DFT results

Formula	Symmetry	System	Functional	Remark	Electron effective mass [mₑ]
K2P4S7	C2/c	-	PBEsol	-	0.82
HfTi2SiO8	Pmmm	-	PBEsol	-	0.87
Pb2TiSnO6	P4/mmm	at 6 GPa	PBE	doubtful	0.74
La2PbZrO6	R-3	-	r2SCAN+rVV10	-	1.67
tetragonal Ruddlesden-Popper Sr3Hf2O7	I4/mmm	-	r2SCAN+SOC	-	0.52
HPbOCl	Pnma	+2.25% shear strain between [001] and [010]	rev-vdW-DF2	-	0.86
Rb3Ge3Br2ClI6	Cm	+1.5% biaxial strain in the (001) plane, other dimensions held	PBEsol	-	0.12
RbBiSe2	R-3m	-	PBE+D3(BJ)	-	0.18
ordered Mg0.25Zn0.75O	P3m1	-0.5% biaxial strain in the (11-20) plane	PBEsol	-	0.20
Na2TaNbO6	Pmm2	at 3 GPa	r2SCAN	doubtful	0.44
PbSc2B2S7	R32	-	PBE	-	2.49
Cd3ZnS3Se	Pm	+2.25% uniaxial strain along [010], other dimensions held	LDA	-	0.11
YGaN2	P-3m1	-	PBE	-	0.24
LuYAl2O6	R32	at 1.5 GPa	PBE	-	1.32
MgCdZn2S4	Pm	-1.5% biaxial strain in the (001) plane	PBE	-	0.19
Cs3LuBr6	Fm-3m	-	PBEsol	-	0.37
Bi2FeAlO6	R3	+3% uniaxial strain along [0001]	LDA+U	-	3.11
In2AlP3	I-4m2	on the lattice of In2AlAs3	PW91	-	0.04
AgNaF2	R-3m	-	rSCAN	-	0.57
h-BN	-	-1.5% biaxial strain in the (0001) plane	r2SCAN	-	0.54
CeOTe	F-43m	-	PBEsol	doubtful	4.67
SnSiO4	Cmmm	at 3 GPa	PBEsol	-	0.28
CdZnSi2O6	R3	+4.5% biaxial strain in the (0001) plane, other dimensions held	GLLB-SC	-	0.34
Cd3ZnTe2Se2	Cmm2	+0.75% uniaxial strain along [010]	revPBE+D3	-	0.08
Ga2AlP3	P3m1	-	PBEsol+D3(BJ)	-	0.35
ZnHfO3	R3c	-	TPSS	-	0.38
ordered ZnS0.5Se0.5	P3m1	+1.6% biaxial strain in the (0001) plane, other dimensions held	LAK	-	0.19
ordered NaBr0.75Cl0.25	Pm-3m	at 1.5 GPa	BLYP	-	0.34
Sc2AlGaO6	R3	-	LDA	-	0.60
MgCdSn2O6	R3	-0.5% biaxial strain in the (0001) plane	PBEsol	-	0.23
Ruddlesden-Popper Sr2ZrO4	-	-2.4% uniaxial strain along [001], other dimensions held	LDA	doubtful	0.49
Sc2InN3	Immm	-2% uniaxial strain along [010]	LDA	-	0.41